Calculated properties

crystal & space group & case & functional & result & experimental value \\
\hline
LuNiF$_{6}$ & No. 148 & - & PBEsol & min. optical phonon freq. at Γ (imag. as negative) 85.44 1/cm & - \\
Ag$_{2}$CoAl$_{3}$ & No. 123 & - & PBEsol & min. optical phonon freq. at Γ (imag. as negative) 67.46 1/cm & - \\
LiF & P63/mmc & - & PBEsol & min. optical phonon freq. at Γ (imag. as negative) 238.9 1/cm; lattice thermal conductivity (κ$_{xx}$ + κ$_{yy}$ + κ$_{zz}$)/3 at 300 K 18.85 W m⁻¹ K⁻¹; phonon thermal conductivity perpendicular to the c-axis at 300 K 13.20 W m⁻¹ K⁻¹; c-axis component of the lattice thermal conductivity tensor at 300 K 30.16 W m⁻¹ K⁻¹; mean phonon thermal conductivity κ$_{ph}$ at 300 K, excluding phonon-isotope scattering 18.93 W m⁻¹ K⁻¹ & LiF (Fm-3m): thermal conductivity 11.3 W/(m K) (300 K), thermal conductivity 11.3 W/(m K) (single crystal, at 273 or 293 K); LiF (cubic, Fm-3m): thermal conductivity 11.3 W/(m K) \\
Er$_{2}$BiN$_{2}$ & No. 139 & - & SevenNet-l3i5 (machine-learned potential) & min. optical phonon freq. at Γ (imag. as negative) 46.97 1/cm & - \\
AlAsSiSe & No. 156 & +2% uniaxial deformation along [11$\bar{2}$0] & PET-MAD-S 1.6+D3(BJ) (machine-learned potential) & min. optical phonon freq. at Γ (imag. as negative) 71.65 1/cm & - \\
TiPdSi & No. 189 & - & MACE-MPA-0 (machine-learned potential) & min. optical phonon freq. at Γ (imag. as negative) 104.2 1/cm & - \\
CaAuCu & No. 44 & - & r²SCAN & min. optical phonon freq. at Γ (imag. as negative) 60.94 1/cm & - \\
SnSi$_{4}$C & No. 44 & under 8 GPa & r²SCAN & min. optical phonon freq. at Γ (imag. as negative) 83.56 1/cm & - \\
fluorite-type nickel disilicide & - & biaxial ε$_{∥}$ = +1%, (001) plane & MACE-MPA-0 (machine-learned potential) & min. optical phonon freq. at Γ (imag. as negative) 255.3 1/cm & - \\
K$_{5}$H$_{4}$F & No. 166 & - & r²SCAN & min. optical phonon freq. at Γ (imag. as negative) 51.45 1/cm; mean electronic dielectric constant ε$_{∞}$ 2.443; polarization-averaged long-wavelength refractive index 1.563; signed birefringence (n$_{ε}$ − n$_{ω}$) -0.009 & - \\
ZrMoSe$_{3}$Te & No. 156 & [1$\bar{1}$00]–[0001] shear strain: +3% & rVV10 & min. optical phonon freq. at Γ (imag. as negative) 19.06 1/cm & - \\
NbRu$_{7}$ & No. 35 & - & PBEsol & min. optical phonon freq. at Γ (imag. as negative) 127.5 1/cm; EPC constant λ 0.550; mean free path of electrons at 300 K 4.529 nm & - \\
ordered In$_{0.8}$Al$_{0.2}$Sb & No. 119 & [110]–[001] shear strain: +2.25% & PBEsol+D3(BJ) & min. optical phonon freq. at Γ (imag. as negative) 32.51 1/cm & - \\
rock-salt zinc oxide & - & -1.5% uniaxial deformation along [111], cell otherwise fixed & PBEsol+D4 & min. optical phonon freq. at Γ (imag. as negative) 253.8 1/cm; mean electronic dielectric constant ε$_{∞}$ 5.337; polarization-averaged long-wavelength refractive index 2.310; signed birefringence (n$_{ε}$ − n$_{ω}$) -0.011 & unstrained ZnO (hexagonal, P63mc): refractive index 2.004 (293 K); unstrained ZnO (wurtzite, P63mc): electronic permittivity 3.7 (298 K); unstrained ZnO (zincite, P63mc): size of the birefringence 0.016 (at 589 nm, natural crystal, 99.63% ZnO) \\
Cu$_{2}$InCoSe$_{4}$ & No. 121 & - & r²SCAN & min. optical phonon freq. at Γ (imag. as negative) 66.24 1/cm & - \\
NbRuFe$_{4}$ & No. 216 & - & MACE-MPA-0 (machine-learned potential) & min. optical phonon freq. at Γ (imag. as negative) 113.5 1/cm & - \\